Simulation summary

At the r2SCAN+U+rVV10 level, trigonal K3Cu2PdBr9 in P-3m1, No. 164 shows a L* of 63, an a* of -3, a CIELAB yellow-blue coordinate b* of 46 and a CIELAB chroma C* of 46.
At the r²SCAN level, TiNb3Al2C2 in P3m1 shows a L* of 72, an a* of 3, a CIELAB yellow-blue coordinate b* of -2 and a CIELAB chroma C* of 4.
According to r²SCAN, AgRhSnS3 in Cmcm has a L* of 68, an a* of 1, a CIELAB yellow-blue coordinate b* of 3 and a CIELAB chroma C* of 3.
According to r2SCAN+rVV10, tetragonal Hg2PaCl5 in I4/mmm, No. 139 has a L* of 67, an a* of -9, a CIELAB yellow-blue coordinate b* of 26 and a CIELAB chroma C* of 28.